At the PBEsol level, CsCl-type TaW (1/1 SL) shows an electronic DOS in a window of about ±0.4 eV centered on the Fermi energy of 0.665 states/eV per atom, a direction-averaged Drude plasma frequency of 8.218 eV and an orientationally averaged ρλ figure of merit of 6.178 10⁻¹⁶ Ω m².